| Formula | Case | Theory | Shortest Ta-Ir distance from the solute [Å] | Bader charge of the Ta solute [e] | Voronoi volume of the Ta solute [Å³] |
|---|---|---|---|---|---|
| Ta segregated at the Σ3 (111)[1-10] symmetric tilt grain boundary in fcc Ir | optimal segregation site, A = 0.77 nm² per solute atom | r²SCAN | 2.71 | 1.77 | 14.2 |